Simulation summary

Task: estimate the SevenNet-l3i5 (machine-learned potential) result for W2NbC3 [Cm].
Answer: formation energy -0.2 eV/atom

Task: estimate the PET-MAD-S 1.6 (machine-learned potential) result for LaPtGa [P-62m].
Answer: volume 22 Å³/atom

Q: What does PET-OMat-S (machine-learned potential) give for a substitutional gold impurity at the zinc site (Au_Zn) in Cd2ZnS2Se [P3m1] (site fraction 1/4)?
A: The substitution energy is 2.0 eV.

Task: estimate the PBE+D3(BJ) result for the (110) face of GaAlN2 [P4/mmm] (slab thickness = 8.3 Å).
Answer: calculated smallest direct gap 1.743 eV

Q: What does TPSS give for Y3BiO4S2 [Amm2] (remark: doubtful: it includes the strain energy of another functional's geometry)?
A: The formation energy is -2.7 eV/atom.

Q: What does DFT (PBEsol) give for the (001) face of Zr2N [P4_2/mnm] (slab thickness = 4.9 Å)?
A: The work function is 3.4 eV.

Task: estimate the DFT (PBE) result for the (11-20) face of hexagonal-diamond Ge [P6_3/mmc] (H-terminated 8.1 Å slab).
Answer: distance between the film's outermost nuclei other than H 5.975 Å and shortest distance between two atoms other than H 2.460 Å

Q: What does DFT (LDA) give for a neutral molybdenum self-interstitial (Mo_i) in TiMoS2Se2 [P3m1] (vs. pure elements, 24 atoms/cell) (remark: doubtful: it includes the strain energy of another functional's geometry)?
A: The formation energy is -0.3 eV.

Q: What does PBE+D3(BJ) give for a two-dimensional (2D) nanosheet of BiSbTe3 [P2/m] (1 layer thick) (remark: doubtful: differences from other cells or methods may come from unequal k-meshes, smearings or other settings)?
A: The cleavage energy is 0.4 J/m2.

Q: What does DFT (LDA) give for a (001) slab of W2MoSi6 (t_film ≈ 10 Å, surface ∥ parent {100}_tet, Hf replacing the outermost W)?
A: The net magnetic moment is 0.0 μB/atom.

Q: What does hybrid DFT (HSE06) give for the (110) face of cubic Na3Bi (slab thickness = 8.1 Å) (remark: doubtful: the step to a band edge, which was taken from another method's bands, may not hold here)?
A: The work function is 3.9 eV.

Task: estimate the PET-OMat-S (machine-learned potential) result for Sn substituting for Mn in MnZnS2 [P3m1] (1 in 9) (remark: not the ground state).
Answer: substitution energy 1.1 eV

Task: estimate the DFT (PBEsol) result for the (100) face of Fe4Co [C2/m] (slab thickness = 10.4 Å) (remark: doubtful).
Answer: density of states within about 0.2 eV of the Fermi level 1.881 states/eV per atom

Task: estimate the MACE-MPA-0 (machine-learned potential) result for PtNiGeSi [Pmc21].
Answer: formation energy -0.5 eV/atom

Task: estimate the rev-vdW-DF2 result for BaRh2 [Fd-3m].
Answer: density of states within about 0.4 eV of the Fermi level 1.502 states/eV per atom

In the lab, bulk Mg2Sn (Fm-3m) shows a smallest direct gap of 1.2 eV.
Task: estimate the DFT (PBE) result for the (111) face of cubic Mg2Sn (slab thickness = 15.7 Å).
Answer: calculated smallest direct gap 0.798 eV